Relaxed structures from a DFT study of an O vacancy near the interface of HfO2 on GaN(0001)

They can include metastable forms and reference structures, such as a clean host or a free molecule. Learned potentials proposed many of the starting structures, and made any amorphous part.

A periodic cell (Ga75H4Hf36N75O72, charge +2), relaxed in r2SCAN:
262
Lattice="11.4785 0 0 -0.4415 11.47 0 0.3635 -0.1144 23.3649" pbc="T T T"
N 2.626 4.04 0.044
N 6.738 0.404 0.098
N 8.999 2.606 0.124
N 5.827 3.261 0.143
N 10.28 7.86 0.055
N 1.009 10.243 0.094
N 0.656 1.739 0.168
N 11.034 4.739 0.152
N 4.869 6.445 0.184
N 7.016 8.642 0.201
N 4.157 9.355 0.211
N 8.024 5.614 0.269
N 1.864 7.037 0.251
N 9.38 10.961 0.275
N 3.7 0.981 0.424
Ga 4.486 4.561 0.634
Ga 0.56 8.422 0.733
Ga 8.846 9.096 0.67
Ga 8.496 0.846 0.794
Ga 7.547 3.769 0.807
Ga 9.851 6.1 0.822
Ga 2.812 10.605 0.798
Ga 0.153 0.014 0.909
Ga 10.766 2.959 0.88
Ga 1.289 5.262 0.871
Ga 6.655 6.865 0.95
Ga 5.86 10.085 0.853
Ga 5.434 1.583 0.957
Ga 2.326 2.239 0.963
Ga 3.576 7.64 0.994
N 4.474 4.581 2.7
N 0.518 8.406 2.718
N 8.902 9.154 2.687
N 8.484 0.769 2.757
N 10.693 3.021 2.827
N 7.595 3.819 2.776
N 1.379 5.319 2.808
N 9.794 6.109 2.776
N 5.835 9.979 2.805
N 2.738 10.673 2.778
N -0.348 11.452 2.823
N 5.399 1.526 2.876
N 2.303 2.282 2.87
N 6.687 6.864 2.853
N 3.593 7.642 2.894
Ga 3.629 0.979 3.448
Ga 8.911 2.54 3.427
Ga 5.81 3.342 3.407
Ga 2.745 4.083 3.43
Ga 11.096 4.818 3.444
Ga 8.036 5.593 3.435
Ga 4.913 6.331 3.437
Ga 1.803 7.12 3.426
Ga 10.225 7.909 3.378
Ga 7.153 8.676 3.402
Ga 4.074 9.438 3.446
Ga 0.981 10.161 3.419
Ga 9.34 10.927 3.386
Ga 6.738 0.266 3.462
Ga 0.525 1.764 3.476
N 6.715 0.244 5.405
N 3.61 0.995 5.395
N 0.506 1.767 5.414
N 8.9 2.535 5.389
N 5.813 3.319 5.372
N 2.72 4.074 5.388
N 11.094 4.827 5.402
N 8.018 5.602 5.388
N 4.922 6.36 5.391
N 1.816 7.12 5.384
N 10.217 7.897 5.351
N 7.14 8.66 5.366
N 4.056 9.419 5.395
N 0.957 10.17 5.377
N 9.338 10.938 5.352
Ga 11.54 -0.03 5.999
Ga 8.478 0.747 6.022
Ga 5.384 1.525 5.993
Ga 2.283 2.277 5.995
Ga 10.657 3.043 6.035
Ga 7.579 3.817 6.009
Ga 4.488 4.58 6.007
Ga 1.385 5.338 6.017
Ga 9.778 6.122 6.013
Ga 6.691 6.884 6.009
Ga 3.589 7.635 6.003
Ga 0.494 8.392 6.012
Ga 8.896 9.165 6.015
Ga 5.821 9.926 6.018
Ga 2.723 10.68 6.012
N 2.272 2.268 7.946
N 11.531 -0.025 7.956
N 8.466 0.742 7.983
N 5.382 1.518 7.951
N 10.648 3.038 8.013
N 7.576 3.821 7.973
N 4.482 4.579 7.954
N 1.377 5.331 7.99
N 9.764 6.119 7.978
N 6.678 6.891 7.98
N 3.575 7.633 7.974
N 0.486 8.385 7.974
N 8.883 9.17 7.98
N 5.804 9.922 7.973
N 2.716 10.678 7.962
Ga 3.613 0.999 8.542
Ga 2.724 4.045 8.544
Ga 6.695 0.229 8.585
Ga 0.515 1.744 8.578
Ga 8.864 2.523 8.606
Ga 5.805 3.306 8.563
Ga 11.072 4.843 8.599
Ga 7.997 5.614 8.599
Ga 4.908 6.365 8.582
Ga 1.814 7.123 8.601
Ga 10.193 7.901 8.63
Ga 7.125 8.674 8.646
Ga 4.045 9.412 8.601
Ga 0.94 10.177 8.561
Ga 9.341 10.937 8.638
N 6.695 0.23 10.542
N 3.627 0.996 10.487
N 5.795 3.319 10.518
N 2.741 4.015 10.502
N 4.882 6.358 10.546
N 0.939 10.177 10.502
N 0.528 1.739 10.56
N 8.831 2.521 10.608
N 11.055 4.835 10.592
N 7.973 5.627 10.57
N 1.789 7.097 10.606
N 10.181 7.907 10.588
N 7.101 8.698 10.62
N 4.033 9.413 10.572
N 9.348 10.945 10.606
Ga 10.645 3.017 11.043
Ga 5.391 1.527 11.105
Ga 2.315 2.235 11.088
Ga 7.519 3.855 11.136
Ga 4.48 4.572 11.126
Ga 1.391 5.251 11.05
Ga 0.46 8.436 11.131
Ga 2.694 10.695 11.091
Ga 8.434 0.691 11.195
Ga 9.726 6.143 11.247
Ga 6.645 6.913 11.151
Ga 3.573 7.638 11.171
Ga 11.118 11.408 11.219
Ga 5.767 9.979 11.259
Ga 8.876 9.17 11.354
O 5.418 1.515 12.922
O 10.548 2.699 12.884
O 1.729 5.07 12.906
H 8.861 9.255 12.904
O 2.582 10.914 12.918
O 2.397 2.229 13.042
O 6.307 6.926 13.01
O 0.661 8.543 13.013
O 8.343 0.67 13.138
O 7.456 3.901 13.073
O 4.551 4.479 13.058
O 9.523 6.26 13.056
O 3.484 7.684 13.055
O -0.104 11.381 13.083
O 5.611 10.114 13.162
Hf 1.576 6.942 13.782
Hf 8.766 2.595 13.869
Hf 0.479 1.707 13.997
Hf 4.087 0.754 14.057
Hf 2.943 3.946 14.143
Hf 5.241 8.288 14.13
Hf 6.151 5.231 14.203
Hf 1.297 10.087 14.424
Hf 7.089 11.128 14.725
O 7.008 9.037 14.927
O 0.07 6.135 14.993
Hf 9.505 6.094 14.959
O 9.532 4.003 15.075
O 1.293 3.2 15.242
O 4.882 6.492 15.217
O 2.529 5.626 15.335
O 1.973 8.191 15.26
O 3.052 10.674 15.333
O 1.371 0.522 15.363
O 10.409 1.617 15.359
O 3.822 2.371 15.37
O 7.532 6.13 15.404
O 5.707 0.465 15.471
O 7.84 1.812 15.55
O 5.977 4.117 15.898
O -0.069 9.713 15.885
O 8.741 10.71 15.889
O 4.504 8.74 16.039
O 9.64 7.784 16.266
Hf 0.782 4.84 16.41
Hf 3.324 7.219 16.486
Hf 11.048 0.008 16.608
Hf 5.999 2.246 16.743
Hf 7.941 8.896 16.69
Hf 9.322 2.846 16.899
Hf 4.344 10.599 16.927
Hf 2.543 2.088 17.065
O 9.181 5.12 17.142
O 6.411 10.25 17.129
Hf 7.132 5.342 17.343
O 2.372 4.16 17.412
Hf 11.315 8.323 17.424
O 11.165 3.635 17.62
O 0.876 1.208 17.706
O 7.507 3.176 17.73
O 3.441 0.432 17.831
O 0.281 6.255 17.752
O 7.117 7.368 17.821
O 1.866 8.517 17.802
O 9.898 1.233 18.039
O 4.394 2.785 18.024
O 5.91 0.748 18.227
O 10.642 10.081 18.247
O 3.456 6.541 18.389
O 5.636 4.947 18.689
O 4.457 9.619 18.734
O 8.187 9.551 18.74
Hf 10.183 5.376 18.878
Hf 3.602 4.585 19.002
O 10.069 7.48 19.122
Hf 11.425 2.13 19.244
Hf 6.364 10.546 19.233
O 8.074 5.513 19.326
O 2.36 2.562 19.445
Hf 2.897 8.578 19.532
Hf 4.283 1.243 19.62
O 9.925 3.496 19.675
Hf 7.897 7.598 19.77
Hf 9.621 10.414 19.997
O 2.4 10.306 20.317
O 11.4 0.489 20.434
O 8.305 0.169 20.455
O 5.592 2.601 20.494
Hf 6.44 4.586 20.517
O 6.416 8.905 20.463
O 2.042 4.81 20.559
O 5.666 0.106 20.721
O 1.44 7.435 20.775
O 4.459 4.977 20.95
O 10.221 5.721 21.043
O 4.029 7.708 21.033
O 11.302 9.624 20.989
O 9.066 8.697 21.081
O 11.643 2.886 21.232
O 7.94 3.343 21.286
O 6.873 6.503 21.263
Hf 10.903 7.669 21.287
O 2.952 1.208 21.364
Hf 7.02 1.41 21.528
Hf 1.123 11.078 21.511
Hf 2.069 3.022 21.603
Hf 9.926 3.813 21.737
Hf 2.891 6.234 21.71
Hf 5.748 8.033 22.129
H 8.224 5.719 22.647
H 9.775 10.933 22.626
H 4.03 0.928 22.769

A periodic cell (Ga75H4Hf36N75O72, charge +2), relaxed in r2SCAN:
262
Lattice="11.4785 0 0 -0.4415 11.47 0 0.3635 -0.1144 23.3649" pbc="T T T"
N 10.28 7.854 0.032
N 6.737 0.435 0.132
N 8.915 2.593 0.098
N 5.75 3.42 0.115
N 4.841 6.423 0.102
N 7.017 8.634 0.147
N 4.148 9.354 0.123
N 0.991 10.27 0.129
N 0.595 1.631 0.167
N 2.576 4.045 0.159
N 10.956 4.718 0.205
N 3.653 1.013 0.312
N 8.002 5.637 0.253
N 1.845 7.09 0.256
N 9.342 10.946 0.29
Ga 0.523 8.464 0.737
Ga 8.853 9.075 0.661
Ga 8.491 0.839 0.84
Ga 7.515 3.805 0.812
Ga 4.369 4.606 0.771
Ga 9.825 6.128 0.828
Ga 5.842 10.088 0.808
Ga 2.798 10.624 0.751
Ga 5.381 1.655 0.865
Ga 2.256 2.241 0.916
Ga 10.719 2.917 0.85
Ga 1.228 5.294 0.856
Ga 6.638 6.868 0.933
Ga 3.569 7.666 0.958
Ga -0.335 11.424 0.976
N 4.435 4.611 2.748
N 0.493 8.422 2.722
N 8.877 9.156 2.679
N 2.731 10.695 2.737
N 8.463 0.777 2.777
N 5.366 1.563 2.794
N 2.263 2.283 2.837
N 10.661 3.016 2.804
N 7.564 3.836 2.766
N 1.339 5.345 2.797
N 9.759 6.129 2.779
N 6.653 6.88 2.828
N 5.814 9.99 2.76
N 3.577 7.66 2.856
N -0.385 11.443 2.869
Ga 6.694 0.288 3.423
Ga 3.605 1.004 3.413
Ga 8.885 2.554 3.428
Ga 5.784 3.354 3.405
Ga 2.684 4.088 3.42
Ga 11.059 4.825 3.421
Ga 8.006 5.613 3.433
Ga 1.781 7.137 3.413
Ga 10.203 7.921 3.386
Ga 7.129 8.691 3.392
Ga 4.056 9.458 3.423
Ga 0.975 10.17 3.417
Ga 9.304 10.921 3.411
Ga 0.494 1.768 3.47
Ga 4.887 6.366 3.452
N 6.683 0.263 5.369
N 3.593 1.015 5.359
N 0.478 1.781 5.403
N 8.873 2.553 5.378
N 5.791 3.332 5.354
N 2.69 4.087 5.369
N 11.066 4.841 5.378
N 7.991 5.622 5.379
N 4.904 6.385 5.387
N 1.8 7.139 5.368
N 10.193 7.915 5.353
N 7.117 8.677 5.353
N 4.039 9.437 5.369
N 0.943 10.185 5.367
N 9.305 10.945 5.363
Ga 11.516 -0.019 5.987
Ga 8.445 0.763 6.012
Ga 5.359 1.541 5.983
Ga 2.258 2.288 5.976
Ga 10.632 3.063 6.024
Ga 7.556 3.836 6.002
Ga 4.463 4.598 5.983
Ga 1.355 5.355 5.998
Ga 9.757 6.136 6.007
Ga 6.672 6.905 6.016
Ga 3.568 7.657 5.998
Ga 0.474 8.408 6.006
Ga 8.869 9.174 6.029
Ga 5.802 9.947 6.006
Ga 2.708 10.702 5.991
N 11.504 -0.014 7.936
N 5.364 1.54 7.935
N 2.248 2.281 7.919
N 4.471 4.602 7.918
N 2.699 10.7 7.935
N 8.443 0.761 7.97
N 10.624 3.063 7.989
N 7.56 3.842 7.955
N 1.355 5.35 7.962
N 9.749 6.137 7.967
N 6.668 6.912 7.981
N 3.565 7.655 7.96
N 0.463 8.403 7.963
N 8.858 9.181 7.994
N 5.792 9.946 7.961
Ga 3.591 1.019 8.525
Ga 0.481 1.761 8.547
Ga 5.789 3.335 8.547
Ga 2.713 4.066 8.505
Ga 0.923 10.197 8.542
Ga 6.677 0.254 8.584
Ga 8.847 2.544 8.598
Ga 11.055 4.861 8.594
Ga 7.989 5.628 8.601
Ga 4.897 6.378 8.572
Ga 1.798 7.142 8.578
Ga 10.174 7.911 8.64
Ga 4.028 9.441 8.578
Ga 9.317 10.956 8.636
Ga 7.099 8.694 8.665
N 2.747 4.036 10.437
N 6.679 0.268 10.544
N 3.602 1.021 10.463
N 0.48 1.752 10.508
N 5.792 3.359 10.49
N 4.886 6.373 10.53
N 4.018 9.452 10.541
N 0.925 10.2 10.476
N 8.822 2.541 10.589
N 11.047 4.854 10.585
N 7.98 5.632 10.563
N 1.787 7.122 10.564
N 10.165 7.916 10.602
N 9.322 10.964 10.604
N 7.066 8.719 10.657
Ga 2.267 2.268 11.02
Ga 10.631 3.038 11.041
Ga 1.398 5.265 11.01
Ga 5.362 1.58 11.078
Ga 7.515 3.863 11.145
Ga 4.467 4.591 11.134
Ga 3.575 7.663 11.108
Ga 0.458 8.454 11.111
Ga 2.672 10.725 11.074
Ga 11.544 -0.044 11.198
Ga 8.423 0.729 11.207
Ga 6.653 6.898 11.16
Ga 9.719 6.148 11.29
Ga 5.73 10.03 11.253
Ga 8.863 9.192 11.359
O 1.823 5.106 12.809
O 5.4 1.646 12.884
O 2.167 2.333 12.889
O 10.511 2.731 12.898
H 8.859 9.29 12.91
O 2.632 10.896 12.916
O 6.433 6.82 13.025
O 3.578 7.724 12.981
O 0.719 8.558 12.963
O 7.492 3.872 13.089
O 4.591 4.465 13.051
O 9.449 6.193 13.098
O -0.089 11.37 13.055
O 8.352 0.727 13.16
O 5.472 10.268 13.206
Hf 1.669 6.938 13.709
Hf 8.804 2.64 13.946
Hf 4.424 0.449 14.021
Hf 0.471 1.71 13.964
Hf 5.311 8.235 14.031
Hf 2.939 3.838 14.079
Hf 6.168 5.141 14.261
Hf 1.313 10.074 14.392
O 0.117 6.176 14.799
O 7.047 9.079 14.848
Hf 7.188 11.149 14.764
Hf 9.527 6.1 15.02
O 3.731 2.119 15.128
O 1.173 3.288 15.086
O 4.978 6.489 15.12
O 2.605 5.587 15.173
O 2.004 8.212 15.207
O 9.474 4.023 15.294
O 1.302 0.529 15.405
O 10.382 1.566 15.371
O 2.978 10.708 15.422
O 5.797 0.349 15.617
O 7.844 1.755 15.6
O 7.565 5.911 15.651
O 4.58 8.702 15.839
O -0.051 9.647 15.823
O 5.723 4.02 15.97
O 8.715 10.693 16.006
O 9.52 7.919 16.158
Hf 0.836 4.924 16.337
Hf 3.374 7.124 16.435
Hf 7.801 8.827 16.7
Hf 10.669 11.382 16.653
Hf 2.591 1.811 16.834
Hf 6.136 2.168 16.867
Hf 9.391 2.642 16.938
O 10.569 5.944 16.986
Hf 4.245 10.306 16.998
O 2.461 3.859 17.143
Hf 11.342 8.006 17.151
O 1.495 6.604 17.34
O 6.318 10.153 17.254
Hf 6.571 5.402 17.48
O 7.626 3.385 17.558
O 11.074 3.676 17.633
O 4.369 5.912 17.739
O 0.934 1.217 17.765
O 2.904 8.753 17.784
O 3.526 0.332 17.883
O 6.814 7.437 17.894
O 9.942 1.087 18.084
O 4.351 2.542 18.111
O 10.875 9.912 18.2
O 6.302 0.959 18.491
O 8.319 5.722 18.722
O 8.321 9.458 18.673
Hf 3.672 4.299 18.754
Hf 10.199 5.343 18.901
O 10.861 7.324 19.088
O 4.577 10.169 19.087
O 5.803 4.513 19.19
Hf 11.54 2.279 19.294
Hf 6.606 10.607 19.256
O 1.845 3.382 19.498
O 9.904 3.484 19.73
Hf 3.056 8.959 19.736
Hf 4.43 0.828 19.773
Hf 7.86 7.52 19.756
Hf 9.852 10.374 19.877
O 11.5 0.528 20.359
O 8.531 0.11 20.496
O 6.549 8.905 20.478
O 2.574 10.687 20.558
O 1.636 7.859 20.747
O 5.506 2.353 20.839
O 4.182 7.681 20.796
O 9.263 8.542 20.823
O 5.928 -0.038 20.919
O 3.8 4.703 20.89
O 9.959 5.808 21.007
O 2.816 1.57 21.103
Hf 6.056 4.277 21.142
O 6.826 6.383 21.136
O 11.353 9.724 21.147
Hf 11.066 7.637 21.201
O 7.867 3.397 21.307
O 1.245 5.367 21.253
O 11.573 2.857 21.365
Hf 1.5 -0.09 21.643
Hf 7.231 1.303 21.57
Hf 1.997 3.426 21.569
Hf 2.777 6.441 21.68
Hf 9.893 3.876 21.759
Hf 5.794 8.002 22.079
H 8.244 5.746 22.624
H 9.751 10.917 22.641
H 4.005 1.029 22.664

A periodic cell (Ga75H4Hf36N75O72, charge +2), relaxed in r2SCAN:
262
Lattice="11.4785 0 0 -0.4415 11.47 0 0.3635 -0.1144 23.3649" pbc="T T T"
N 8.917 2.53 0.073
N 5.782 3.341 0.113
N 2.589 3.988 0.129
N 4.854 6.37 0.098
N 10.277 7.812 0.056
N 4.151 9.305 0.124
N 6.75 0.392 0.178
N 0.582 1.552 0.188
N 10.956 4.666 0.197
N 1.841 7.031 0.24
N 7.015 8.586 0.16
N 0.987 10.215 0.164
N 8.002 5.593 0.264
N 9.341 10.892 0.314
N 3.663 0.957 0.359
Ga 4.392 4.544 0.743
Ga 8.845 9.029 0.68
Ga 10.724 2.858 0.847
Ga 7.532 3.761 0.811
Ga 1.236 5.231 0.839
Ga 9.824 6.076 0.831
Ga 0.529 8.41 0.754
Ga 5.839 10.043 0.815
Ga 2.8 10.568 0.769
Ga 8.5 0.787 0.87
Ga 5.388 1.6 0.901
Ga 2.251 2.192 0.911
Ga 6.638 6.819 0.939
Ga 3.573 7.611 0.944
Ga -0.342 11.358 1.015
N 4.441 4.569 2.73
N 0.494 8.381 2.73
N 8.875 9.12 2.692
N 8.467 0.741 2.8
N 5.366 1.526 2.822
N 2.259 2.247 2.834
N 10.66 2.978 2.798
N 7.57 3.798 2.766
N 1.343 5.304 2.782
N 9.761 6.091 2.779
N 6.654 6.842 2.833
N 3.575 7.621 2.845
N 5.812 9.953 2.768
N 2.73 10.654 2.752
N -0.387 11.401 2.899
Ga 6.694 0.251 3.435
Ga 3.6 0.969 3.418
Ga 8.888 2.522 3.436
Ga 5.788 3.321 3.407
Ga 2.689 4.05 3.409
Ga 11.063 4.788 3.414
Ga 8.009 5.577 3.432
Ga 4.885 6.327 3.441
Ga 1.783 7.095 3.409
Ga 10.203 7.883 3.39
Ga 7.125 8.655 3.396
Ga 4.055 9.417 3.426
Ga 0.978 10.129 3.43
Ga 9.302 10.883 3.432
Ga 0.494 1.735 3.476
N 6.679 0.242 5.379
N 3.587 0.993 5.363
N 0.476 1.761 5.408
N 8.872 2.532 5.382
N 5.79 3.31 5.354
N 2.688 4.064 5.359
N 11.064 4.82 5.37
N 7.991 5.599 5.375
N 4.899 6.362 5.377
N 1.796 7.116 5.364
N 10.191 7.893 5.353
N 7.114 8.656 5.351
N 4.035 9.414 5.371
N 0.942 10.162 5.376
N 9.303 10.923 5.377
Ga 8.442 0.745 6.016
Ga 5.352 1.52 5.984
Ga 2.256 2.269 5.978
Ga 10.629 3.046 6.023
Ga 7.553 3.817 6.001
Ga 4.459 4.576 5.974
Ga 1.353 5.333 5.989
Ga 9.756 6.114 6.004
Ga 6.668 6.884 6.004
Ga 3.565 7.635 5.993
Ga 0.471 8.388 6.007
Ga 8.866 9.151 6.031
Ga 5.798 9.925 6.005
Ga 2.704 10.683 5.996
Ga 11.074 11.43 5.993
N 11.502 -0.02 7.941
N 5.351 1.53 7.939
N 2.244 2.276 7.922
N 4.463 4.592 7.905
N 2.691 10.698 7.939
N 8.439 0.757 7.971
N 10.617 3.062 7.984
N 7.553 3.835 7.951
N 1.347 5.344 7.95
N 9.744 6.131 7.963
N 6.664 6.907 7.963
N 3.559 7.649 7.954
N 0.455 8.403 7.961
N 8.852 9.174 7.989
N 5.786 9.939 7.956
Ga 3.58 1.013 8.541
Ga 0.472 1.762 8.54
Ga 5.78 3.328 8.538
Ga 2.706 4.065 8.498
Ga 6.671 0.247 8.576
Ga 8.842 2.542 8.594
Ga 11.052 4.858 8.592
Ga 7.979 5.625 8.59
Ga 4.897 6.367 8.551
Ga 1.786 7.137 8.564
Ga 10.167 7.907 8.635
Ga 4.021 9.44 8.57
Ga 0.92 10.195 8.553
Ga 9.312 10.95 8.63
Ga 7.094 8.687 8.654
N 2.736 4.053 10.426
N 6.673 0.271 10.533
N 3.583 1.028 10.495
N 0.464 1.773 10.492
N 5.779 3.36 10.478
N 7.963 5.644 10.546
N 4.891 6.368 10.499
N 1.768 7.136 10.54
N 4.008 9.466 10.528
N 0.921 10.214 10.495
N 8.815 2.555 10.584
N 11.042 4.869 10.583
N 10.154 7.927 10.597
N 7.061 8.728 10.64
N 9.315 10.972 10.594
Ga 2.243 2.294 11.012
Ga 10.621 3.057 11.042
Ga 1.394 5.286 11.014
Ga 3.572 7.657 11.046
Ga 5.359 1.585 11.065
Ga 7.5 3.877 11.125
Ga 4.458 4.599 11.123
Ga 0.445 8.461 11.107
Ga 2.668 10.725 11.106
Ga 11.531 -0.014 11.187
Ga 8.418 0.741 11.188
Ga 6.64 6.916 11.157
Ga 5.724 10.03 11.235
Ga 9.701 6.158 11.269
Ga 8.852 9.204 11.351
O 1.862 5.167 12.802
O 5.447 1.645 12.874
O 2.066 2.459 12.871
O 10.501 2.802 12.91
O 3.591 7.694 12.882
H 8.836 9.322 12.904
O 0.344 0.006 13.029
O 4.594 4.466 13.033
O 6.409 6.905 13.02
O 0.672 8.586 12.973
O 2.66 10.888 12.982
O 8.367 0.761 13.131
O 7.466 3.913 13.061
O 9.371 6.218 13.062
O 5.449 10.291 13.181
Hf 1.68 6.986 13.726
Hf 8.764 2.685 13.929
Hf 4.51 0.445 14.008
Hf 0.457 1.8 13.982
Hf 5.216 8.252 14.038
Hf 2.938 3.873 14.079
Hf 6.152 5.199 14.232
Hf 1.29 10.076 14.373
O 0.076 6.178 14.704
Hf 7.211 11.182 14.729
O 6.982 9.136 14.845
O 3.72 2.109 14.977
Hf 9.506 6.136 14.974
O 2.301 8.399 14.991
O 4.885 6.51 15.055
O 2.567 5.609 15.201
O 1.211 0.481 15.322
O 1.317 3.275 15.318
O 9.438 4.063 15.278
O 10.368 1.612 15.363
O 5.833 0.337 15.63
O 7.84 1.779 15.571
O 7.532 5.995 15.631
O 2.932 10.991 15.674
O -0.049 9.64 15.819
O 5.814 4.037 15.89
O 4.631 8.723 15.932
O 9.42 7.963 16.048
O 8.696 10.712 15.997
Hf 0.807 5.067 16.362
Hf 3.35 7.116 16.515
Hf 11.061 -0.071 16.623
Hf 2.693 1.321 16.658
Hf 7.719 8.835 16.68
Hf 6.126 2.201 16.858
Hf 9.414 2.683 16.916
O 1.264 7.152 16.916
O 10.495 5.982 17.005
Hf 4.31 10.285 17.13
Hf 11.097 8.119 17.209
O 6.347 10.201 17.352
Hf 6.623 5.403 17.459
O 4.126 2.696 17.561
O 7.648 3.366 17.554
O 11.098 3.706 17.623
O 0.973 1.204 17.66
O 4.597 5.945 17.679
O 2.181 5.102 17.776
O 6.897 7.441 17.922
O 3.028 8.715 17.87
O 3.524 0.26 18.132
O 9.975 1.123 18.064
O 10.851 10.009 18.215
O 6.133 0.981 18.512
Hf 3.691 4.301 18.696
O 8.355 9.461 18.696
O 8.312 5.663 18.788
Hf 10.201 5.324 18.924
O 5.825 4.358 19.116
Hf 11.619 2.246 19.226
O 10.668 7.357 19.153
O 4.625 10.121 19.215
Hf 6.641 10.614 19.339
O 2.032 3.116 19.433
O 9.979 3.456 19.736
Hf 7.937 7.525 19.754
Hf 3.06 8.918 19.816
Hf 9.854 10.406 19.92
Hf 4.442 0.703 19.969
O 11.569 0.517 20.326
O 8.564 0.152 20.523
O 6.587 8.88 20.492
O 1.604 7.793 20.744
O 2.631 10.601 20.742
O 3.859 4.676 20.845
O 4.184 7.623 20.82
O 5.517 2.311 20.878
O 9.238 8.598 20.927
O 6.009 -0.074 21.02
Hf 6.094 4.265 21.057
O 9.994 5.773 21.051
O 6.833 6.353 21.099
O 2.879 1.47 21.244
O 1.297 5.257 21.17
Hf 11.022 7.659 21.247
O 11.365 9.725 21.166
O 11.67 2.822 21.332
O 7.905 3.396 21.29
Hf 2.095 3.37 21.492
Hf 1.496 -0.101 21.713
Hf 7.265 1.344 21.657
Hf 2.767 6.377 21.665
Hf 9.968 3.828 21.753
Hf 5.82 7.952 22.076
H 8.256 5.68 22.631
H 4.008 0.978 22.714
H 9.751 10.863 22.666
